Computed values

| Formula | Symmetry | Case | Method | Remark | Result | experiment |
|---|---|---|---|---|---|---|
| orthorhombic ZnPt$_2$In | Pmm2, No. 25 | - | HISS | - | volume 15.9 Å³ per atom | - |
| orthorhombic Mg$_2$Sc$_3$TiC$_2$Sn$_2$ | Fmmm, No. 69 | - | r2SCAN | - | energy of formation -0.64 eV per atom | - |
| rhombohedral thallium bismuth sulfide | R$\bar{3}$m, No. 166 | at 2 gigapascals | HSE06 | - | theoretical band gap 0.74 eV | TlBiS2 (R-3m) at ambient pressure: band gap = 0.4 eV |
| orthorhombic ordered Si$_{0.5}$Ge$_{0.25}$Sn$_{0.25}$ | Fmm2, No. 42 | - | PET-OMat-S (machine-learned potential) | - | volume 26.1 Å³ per atom | - |
| rhombohedral IGZO | R3m, No. 160 | - | r2SCAN | - | static permittivity 10.6 | - |
| trigonal Al$_3$AsSb$_2$ | P3m1, No. 156 | - | PBEsol | - | transverse speed of sound in a polycrystal 2.770 km/s; elastic Debye temperature 305.5 K | - |
| Sc4Ga3N7 | R-3m | - | PBEsol | doubtful | static permittivity 79.4 | - |
| cubic LiZrRuSb | F$\bar{4}$3m, No. 216 | - | PBEsol | without LO-TO splitting | top optical phonon 389 cm⁻¹ | - |
| monoclinic TaW$_2$S$_4$ | C2/m, No. 12 | in the unit cell of VW$_2$S$_4$ | PET-OMat-S (machine-learned potential) | without LO-TO splitting | top optical phonon 408 cm⁻¹ | - |
| antiperovskite tetramanganese nitride | - | +1.5% strain along [001], no Poisson relaxation | r2SCAN | - | density of states within about 0.2 eV of the Fermi level 0.843 states/eV per atom; spin polarisation near the Fermi level -66.14 %; largest spin moment on one atom 3.980 μB; energy relative to the unstrained cell 1.539 meV/atom; uniaxial stress, positive in tension 2.423 GPa | unstrained Mn4N (antiperovskite, Pm-3m): ordered moment = 3.53 μB (powder, for Mn, 300 K, corner site Mn(I), neutron diffraction) |
| monoclinic Ta$_2$Li | P2$_1$/m, No. 11 | - | r2SCAN | - | lattice constant a 2.683 Å; lattice constant b 4.746 Å; lattice constant c 8.461 Å; density 11.37 g/cm³; mean distance to the nearest neighbour 2.683 Å; β of the conventional cell 90.94 ° | - |
| monoclinic Ba$_4$Tl$_3$InP$_4$ | Cm, No. 8 | - | optPBE-vdW | doubtful | mean electron mass 0.51 electron masses | - |